Simulation summary

S3 Se3 Sn2 Ti1 [P3m1, No. 156], Bi_Sn (site 2 of 2), substitution level 1/8 | PBE+D3(BJ) | lattice constant a: 3.679 Å | c lattice constant: 17.62 Å | avg. dopant–NN distance (6 neighbors): 2.751 Å | lattice volume change on a per-atom basis: 0.904 %
Al1 Ga1 In2 O6 [R3, No. 146] | PBE | lattice constant a: 5.232 Å | c lattice constant: 14.23 Å
Co6 Mo1 Nb1 [P-6m2, No. 187], Pt_Co (site 2 of 2), substitution level 1/18 | r2SCAN | lattice constant a: 5.123 Å | c lattice constant: 4.157 Å | avg. dopant–NN distance (12 neighbors): 2.601 Å
Mg1 O8 Ta2 Ti1 [P2, No. 3], Nb_Ta (6-fold site), substitution level 1/4 | PBEsol | lattice constant a: 4.651 Å | lattice constant b: 5.632 Å | c lattice constant: 5.003 Å | avg. dopant–NN distance (6 neighbors): 1.992 Å | lattice volume change on a per-atom basis: -0.055 %
GaAl2As3, (100) film, about 8 Å thick ({110} on the underlying cubic axes) | PBE | lattice constant a: 4.066 Å | lattice constant b: 17.21 Å | mean nearest-neighbour (NN) spacing: 2.463 Å | thickness d from the bottommost to the topmost atom: 6.592 Å
CdZrSb2 [P3m1], Cu substituting for Cd, 11.1% Cu | PBE | lattice constant a: 4.750 Å | c lattice constant: 6.124 Å | avg. dopant–NN distance (4 neighbors): 2.683 Å | lattice volume change on a per-atom basis: -1.763 %
Ni1 Pt1 Si2 [Pmc21, No. 26] | PBE | lattice constant a: 3.472 Å | lattice constant b: 5.862 Å | c lattice constant: 5.410 Å | crystallographic density Dx: 9.349 g/cm^3 | mean nearest-neighbour (NN) spacing: 2.339 Å | shortest nearest-neighbor distance: 2.318 Å
KCoO2 [Cmme], Sn substituting for Co, 1 in 8 | LDA | lattice constant a: 5.275 Å | lattice constant b: 5.268 Å | c lattice constant: 7.848 Å | mean dopant–nearest-neighbour distance: 1.907 Å | lattice volume change on a per-atom basis: 3.744 %